| Formula | Symmetry | Case | Theory | Remark | Result |
|---|---|---|---|---|---|
| Nb15In16AgO48 | P1, triclinic | - | r2SCAN+rVV10 | - | density 5.35 g/cm³; signed distance to the hull of all other phases (positive above) 124 meV/atom; cohesive energy of the solid 5.80 eV atom⁻¹; DOS at the Fermi level 0.07 per eV per atom |
| Sc2PdCu | P4/mmm | - | r2SCAN meta-GGA | - | V/N 17.4 Å3/atom |
| Pd5HoSi | P4/mmm, tetragonal | (112)-oriented surface | r2SCAN meta-GGA | - | γ_surf 1.63 J/m2 |
| GeC6As2H18Cl4 | P21/c | (010) surface | r2SCAN+rVV10 | - | γ_surf 0.15 J/m2 |
| Sn3Hf12AgO32 | P1, triclinic | - | r2SCAN meta-GGA | the magnetic order is undecided | largest site-resolved magnetic moment 0.34 Bohr magnetons; Js 0.02 T; energy of the lowest non-ferromagnetic order relative to the ferromagnetic state 0.0 meV per magnetic atom |
| Al6Fe6Sc | Immm, orthorhombic | - | r2SCAN meta-GGA | - | transport spin polarization (negative if minority spins dominate) 26 %; smallest principal value of the plasma frequency tensor 2.29 eV; free-carrier plasma frequency along the direction where it is highest 4.75 eV; resistivity–mean free path product 18.0 10⁻¹⁶ Ω m²; resistivity–mean free path product along the most favorable axis 9.7 10⁻¹⁶ Ω m²; (ρλ)_max (worst axis) 33.6 10⁻¹⁶ Ω m² |
| NiHg7Cs8H8F48 | Cm, monoclinic | - | r2SCAN meta-GGA | - | shear elastic modulus 7 GPa; elastic modulus 18 GPa |
| Mo3Rh4 | Cmcm | (010) surface, sites: 2 | the study of adsorption in the RPA (on RPBE's orbitals and structures) | - | energy of on-top CO relative to the most favourable alternative site in the random-phase approximation 0.01 eV |
| Bi6LuLa17O36 | P1, triclinic | - | r2SCANh | - | theoretical E_gap with SO coupling 3.43 eV; density 6.77 g/cm³; signed distance to the hull of all other phases (positive above) 72 meV/atom |
| Rh2Se9Cl6 | I4_1/a, tetragonal | - | r2SCAN+rVV10 | - | shear elastic modulus 9 GPa; elastic modulus 24 GPa |
| HgGa2S2 | R-3m | - | vdW-DF3-opt2 | - | V/N 24.2 Å3/atom |
| GaBi7K16Cl40 | Cm, monoclinic | - | HSEsol | - | theoretical E_gap with SO coupling 3.56 eV; density 3.44 g/cm³; signed distance to the hull of all other phases (positive above) 17 meV/atom |
| alpha-tantalum metal | - | (110)-oriented surface | r2SCAN meta-GGA | on (110) | r2SCAN activation energy for dissociation of adsorbed H2O 0.10 eV; r2SCAN TS energy for H2O dissociation relative to the gas-phase molecule and clean surface -0.58 eV; r2SCAN dissociative adsorption energy of H2O (adjacent fragments) -3.27 eV |
| yttrium indate | Pnma, orthorhombic | - | r2SCAN meta-GGA | - | density 6.47 g/cm³; signed distance to the hull of all other phases (positive above) 44 meV/atom; cohesive energy of the solid 5.83 eV atom⁻¹ |
| GaRh5Hf2 | Pbam, orthorhombic | - | r2SCAN meta-GGA | - | density 12.99 g/cm³; signed distance to the hull of all other phases (positive above) -67 meV/atom; cohesive energy of the solid 6.31 eV atom⁻¹; DOS at the Fermi level 0.55 per eV per atom |
| IrTaTi4 | C2/m, monoclinic | (21-1)-oriented surface | r2SCAN meta-GGA | - | work function φ 3.63 eV |